DFT results

O8Sn2TiV (space group #71)
functional: r²SCAN+D3(BJ)-ATM
remark: doubtful: the cell and its end members may not have kept one structure
energy of mixing ΔE_mix (reference states: VSnO4 and TiSnO4, both in space group Cmmm): 6.315 meV per atom